Calculated properties

Bi3S5 in R-3m by r2SCAN+rVV10 → energy of formation -0.29 eV per atom
Li2VPO4F2 in Pnma by r2SCAN+U → energy of formation -2.81 eV per atom
WRuO4N in C2/c by r2SCAN+rVV10 → energy of formation -1.40 eV per atom
PdCoGe in Cmcm, spin polarization neglected by r2SCAN meta-GGA → energy of formation -0.05 eV per atom
CoFeY in Imma by r2SCAN meta-GGA → energy of formation -0.07 eV per atom
HfZn2GeO6 in P21/c by r2SCAN+rVV10 → energy of formation -2.37 eV per atom
Ag2Fe3HfAs4 in P4mm by r2SCAN+rVV10 → energy of formation -0.23 eV per atom
Ti2BC in Cmcm by r2SCAN meta-GGA → energy of formation -0.95 eV per atom
GaScTe2Se in Cmc21 by r2SCAN+rVV10 → energy of formation -1.05 eV per atom
BeSiO3 in C2/m by r2SCAN meta-GGA → energy of formation -2.86 eV per atom
La2NbO5 in C2/m, no spin by r2SCAN meta-GGA → energy of formation -3.42 eV per atom
Ca5Si6O17·6H2O in Cm by r2SCAN+rVV10 → energy of formation -2.40 eV per atom
VBi2Te5 in R-3m by r2SCAN+rVV10 → energy of formation -0.27 eV per atom
Sb2SiS5 in P-1 by r2SCAN+rVV10 → energy of formation -0.45 eV per atom
NbAu2BaS4 in P-1 by r2SCAN meta-GGA → energy of formation -1.10 eV per atom
Pd2CaBaO5 in P21 by r2SCAN meta-GGA → energy of formation -1.72 eV per atom